## Ti-Ru-Ni-Zn compound TiRuNiZn (space group Pmmm)
PBEsol results
lowest optical phonon at the zone centre (negative if imaginary): 150.4 cm⁻¹
electron-phonon coupling constant λ: 0.079
electrons' mean free path at 300 K: 27.14 nm

## Pb2SnS3 (space group Imm2)
PBEsol results
lattice constant a: 4.134 Å
lattice constant b: 17.55 Å
lattice constant c: 4.149 Å
density: 6.945 g/cm³
mean distance to the nearest neighbour: 2.859 Å

## NaMg₂AlS₄ (sodium magnesium aluminum sulfide) (space group I4̄2m), (100) in-plane biaxial strain of +1.2%
PBEsol results
remark: without LO-TO splitting
highest zone-center phonon frequency: 434 cm-1

## B2 CoHf (space group Pm3̄m)
HSE06 results
net magnetic moment: 0.50 μB/atom

## Ta₃ZrTi₂N₆ (tantalum zirconium titanium nitride) (space group P4/mmm)
PET-OMat-S (machine-learned potential) results
elastic constant C44: 87.40 GPa
Poisson's ratio (Hill average): 0.311
longitudinal speed of sound in a polycrystal: 6.514 km/s
transverse speed of sound in a polycrystal: 3.409 km/s
elastic Debye temperature: 515.7 K

## Sn3GeSi (space group R3m), +3.6% shear strain between [1-100] and [0001]
HSE06 results
energy relative to the unstrained cell: 3.794 meV/atom
shear stress: 1.136 GPa

## LaCuAs (lanthanum copper arsenide) (space group P6̄m2)
r2SCAN results
resistivity times mean free path, ρλ (in the basal plane): 17.18 10⁻¹⁶ Ω m²
resistivity times mean free path, ρλ (along c): 18.87 10⁻¹⁶ Ω m²

## Mn-Co compound MnCo (space group Pm3̄m), (110) in-plane biaxial strain of +1.2%
r2SCAN results
net magnetic moment: 2.03 μB/atom